First-principles data

CaMgAuAl intermetallic (Cmc21) by PBEsol -> formation energy -0.55 eV/atom
GaAl5As6 (gallium aluminum arsenide) (C222), on the lattice of GaAl5P6 by PBEsol -> theoretical smallest direct gap 1.146 eV
AgCuCdGeSe2S2 (C2) by PET-OMAD-S+D3(BJ) (machine-learned potential) -> volume 21.6 Å³/atom
NaAgPo (P4/nmm) by HSE06 -> formation energy -0.55 eV/atom
CaLa2HfO6 (calcium lanthanum hafnium oxide) (R3) by r²SCAN -> mean electron effective mass 1.02 m_e
Rb2Li2GeO4 (C2/m) by PBEsol -> mean electron effective mass 0.39 m_e
Sr2Si3Al (P-6m2) by r²SCAN -> density 3.315 g/cm³, mean distance to the nearest neighbour 2.722 Å, lattice constant a 4.204 Å, lattice constant c 9.379 Å, mean distance from the Si site to its 3 nearest neighbours 2.427 Å
MgZnSnO4 (Imma) by r²SCAN (remark: doubtful) -> hole mass (harmonic mean over directions) 1.679 m_e
zinc tin phosphide (P-4m2), at 8 GPa by HSE06 -> theoretical band gap 1.59 eV; vs measured: ZnSnP2 (I-42d) at ambient pressure: band gap = 1.66 eV
ordered SrBr0.75Cl1.25 (Pm) by r2SCAN+D3(BJ) (remark: doubtful) -> hole mass (harmonic mean over directions) 1.703 m_e
Al6PAs5 (P-4m2) by PBEsol (remark: without LO-TO splitting) -> highest zone-center phonon frequency 429 cm-1
TlSe-type KInS2 (I4/mcm) by PBEsol -> lowest optical phonon at the zone centre (negative if imaginary) 74.50 cm⁻¹, mean electronic relative permittivity 5.149, long-wavelength refractive index (mean over directions) 2.269, birefringence (extraordinary less ordinary index) 0.320